Al2TaTi (Pmmm), hafnium substituting for tantalum (Hf_Ta), 1 in 8
functional: r2SCAN meta-GGA
remark: doubtful: it includes the strain energy of another functional's geometry
substitutional energy: -0.07 eV

Bi2O2BrCl (Imma)
functional: PBE+D3(BJ)
calculated widest DOS gap near the Fermi level EF: 2.325 eV
calculated occupied-unoccupied gap: 2.325 eV

MoW3Si8 (C2/m), neutral tungsten vacancy (V_W) (site 1 of 2), 36-atom cell
functional: r2SCAN meta-GGA
average outward displacement of the defect's nearest neighbors: -0.048 Å
max. displacement of host atoms: 0.079 Å

Al2GaAs3 (I-4m2)
functional: PET-OMat-S (machine-learned potential)
volume per atom: 23.6 Å^3/atom

In2TeSe (R3m), two-dimensional crystal, 3 layers
functional: HSE06@PBE
calculated Eg (direct): 1.046 eV

GaInCu2Se4 (I-4), silicon substituting for gallium (Si_Ga), 1 in 4
functional: DFT (PBEsol)
remark: doubtful: it includes the strain energy of another functional's geometry
substitutional energy: 1.65 eV

Zr4Ti4N5 (P-4m2), V substituting for Ti (site 1 of 2), 1 in 8
functional: r2SCAN meta-GGA
N(E) within ~0.4 eV of EF: 0.511 states/eV per atom
spin polarization around the Fermi energy: -0.57 %
net μ_spin per cell: 1.019 μ_B
maximum local spin moment: 1.943 μ_B

Al2S3 (R-3c), (10-10) surface, 5.2 Å film
functional: DFT (PBEsol)
specific surface energy: 0.45 J/m2

AlGaInAs3 (Imm2), (010) surface, 4.1 Å film
functional: WC
E_vac − E_CBM: 3.68 eV

GaScAlN3 (I4mm)
functional: DFT (PBEsol)
a: 3.048 Å
unit-cell parameter c: 12.62 Å

CdSiN2 (R3m), (11-20) surface, 6.3 Å film
functional: DFT (PBE)
E_vac − E_CBM: 4.57 eV

G-phase Al16Co7Zr6, neutral zirconium on the cobalt site (Zr_Co) (site 1 of 2), 29-atom cell
functional: DFT-LDA
N(E) within ~0.4 eV of EF: 0.798 states/eV per atom
maximum local spin moment: 0.000 μ_B

GaInAsSb (R3m), (11-20) surface, 4.4 Å film
functional: DFT-LDA
VBM depth below vacuum: 5.07 eV

Ga2PSb (P3m1)
functional: SevenNet-0 (machine-learned potential)
volume per atom: 24.9 Å^3/atom

Al4P3As (R3m), neutral arsenic vacancy (V_As), 32-atom cell
functional: PBE0
remark: doubtful
calculated widest DOS gap near the Fermi level EF: 0.886 eV
net μ_spin per cell: 0.499 μ_B
maximum local spin moment: 0.042 μ_B

Al2NiMn (P4/mmm)
functional: DFT (PBE)
N(E) within ~0.2 eV of EF: 0.455 states/eV per atom
mean Fermi velocity ⟨vF⟩: 4.373 10⁵ m/s
spin polarization around the Fermi energy: -21.94 %
maximum local spin moment: 2.182 μ_B

zinc-blende InSb (F-43m), (110) surface, 4.7 Å film
functional: r2SCAN meta-GGA
specific surface energy: 0.37 J/m2

Mg2GaAlIn2O8 (Pm)
functional: DFT (PBE)
remark: doubtful
mh* (harmonic average over directions): 3.040 m_0

Hf2N2O (I4/mmm), (101) surface, 3.7 Å film
functional: HSE06@PBE
VBM depth below vacuum: 5.96 eV

CrCoS2Br2 (Pmm2)
functional: r2SCAN meta-GGA
maximum local spin moment: 2.731 μ_B

BiScSb2Se3Te3 (Pm), two-dimensional crystal, 1 layer
functional: PET-MAD-S 1.6+D3(BJ) (machine-learned potential)
cleavage energy Ecl: 0.33 J/m2

CuInSe2 (R3m), (11-20) surface, 6.2 Å film
functional: PET-MAD-S 1.6 (machine-learned potential)
specific surface energy: 0.40 J/m2

BaSeO3 (P2_1/m), (010) surface, 11.3 Å film
functional: HSE06@PBE
E_vac − E_CBM: 2.21 eV

CoPtSi2 (Pmc21), In substituting for Si (next to 4 Co, 2 Pt and 2 Si), 25% In
functional: r2SCAN meta-GGA
N(E) within ~0.4 eV of EF: 0.412 states/eV per atom